Computed values

compound	method	remark	Schottky barrier to the conduction band [eV]	Schottky barrier to the valence band [eV]
Im-3m Cr(111) on P63mc CdSe(10-10)	r2SCAN+rVV10 with HSE06 band edges	this method failed a lab check: a barrier's change between two metals on one substrate	0.238	1.22
I4/m Nb21S8(110) on P-3m1 CaI2(0001)	r2SCAN+rVV10 with HSE06 band edges	this method failed a lab check: a barrier's change between two metals on one substrate	0.563	3.72
Ti2AlC(0001)/MoO3(100) stack	r2SCAN+rVV10 with HSE06 band edges	this method failed a lab check: a barrier's change between two metals on one substrate	0.185	3.02
PtCoO2(01-12)/CdTe(110) stack	r2SCAN+rVV10 with HSE06 band edges	this method failed a lab check: a barrier's change between two metals on one substrate	0.364	0.928
Pm-3m PrCd(100) on Fm-3m Ar(100)	r2SCAN+rVV10 with HSE06 band edges	this method failed a lab check: a barrier's change between two metals on one substrate; 4f levels left out	2.01	8.40
cubic TaN(100)/cubic C(111) stack	r2SCAN+rVV10 with HSE06 band edges	this method failed a lab check: a barrier's change between two metals on one substrate	4.78	0.529
Ag(111)/Li2ZrF6(20-21) stack	r2SCAN+rVV10 with HSE06 band edges	this method failed a lab check: a barrier's change between two metals on one substrate	1.51	7.47
Ru2Si/In2AsP(110) stack	r2SCAN with HSE06 band edges	this method failed a lab check: a barrier's change between two contacts on one III–V crystal; this method failed a lab check: a barrier's change between two nitrides or other such compounds on Si or Ge	-0.160	0.911